Task: estimate the DFT-r2SCAN result for ordered In₀.₇₅Al₀.₂₅P (P3m1) (remark: without LO-TO splitting).
Answer: highest zone-center phonon 431 cm-1

Task: estimate the DFT-PBEsol result for In3 La4 Pt1 (Pmm2) (lattice parameters set to La₄NiIn₃ values) (remark: without LO-TO splitting).
Answer: highest zone-center phonon 159 cm-1

Q: What does DFT-HSE06 give for Ag1 Cu1 Ga2 O4 (P6̄m2) (pressure: 3 GPa) (remark: without LO-TO splitting)?
A: The highest zone-center phonon is 761 cm-1.

Q: What does PET-OMAD-S (machine-learned potential) give for Cd3 S2 Te4 Zn3 (P3m1) (remark: without LO-TO splitting)?
A: The highest zone-center phonon is 301 cm-1.

Task: estimate the DFT-r2SCAN result for ordered W₀.₅Mo₀.₅SiC₂ (P3m1) (remark: without LO-TO splitting).
Answer: highest zone-center phonon 821 cm-1

Q: What does PET-OMat-S (machine-learned potential) give for ZnSn2 (Fm-3m) (remark: without LO-TO splitting)?
A: The highest zone-center phonon is 103 cm-1.

Task: estimate the PET-OMat-S+D3(BJ) (machine-learned potential) result for Al1 Ca1 Ga1 Te4 (P4/nbm) (remark: without LO-TO splitting).
Answer: highest zone-center phonon 326 cm-1

Task: estimate the HISS result for Ge1 S1 Sc2 (P6₃/mmc) (remark: without LO-TO splitting).
Answer: highest zone-center phonon 333 cm-1

Task: estimate the PET-MAD-S 1.6 (machine-learned potential) result for ScAlF6 (Fm-3m) (remark: without LO-TO splitting).
Answer: highest zone-center phonon 680 cm-1

Q: What does PET-MAD-S 1.6 (machine-learned potential) give for TiW2Ru (Immm) (remark: without LO-TO splitting)?
A: The highest zone-center phonon is 278 cm-1.

Q: What does DFT-PBEsol give for ZrGaInAl (Pmmm) (remark: without LO-TO splitting)?
A: The highest zone-center phonon is 273 cm-1.

Task: estimate the PBEsol0+SOC result for SnHg2ZnS4 (I-42m) (remark: without LO-TO splitting).
Answer: highest zone-center phonon 309 cm-1

Task: estimate the DFT-PBEsol result for Cu1 In1 Pd1 Ti1 (F4̄3m) (remark: without LO-TO splitting).
Answer: highest zone-center phonon 203 cm-1

Q: What does DFT-PBEsol give for Al2 Ga1 N3 (P3m1) (-2% biaxial strain parallel to (0001)) (remark: without LO-TO splitting)?
A: The highest zone-center phonon is 795 cm-1.

Task: estimate the GFN1-xTB (tight binding) result for C1 V2 (P3̄m1) (remark: without LO-TO splitting).
Answer: highest zone-center phonon 424 cm-1

Q: What does DFT-HSE06 give for ordered Mg₀.₅Hg₀.₅S₀.₇₅Se₀.₂₅ (R3m) (lattice parameters set to Mg₂Cd₂S₃Se values) (remark: without LO-TO splitting)?
A: The highest zone-center phonon is 368 cm-1.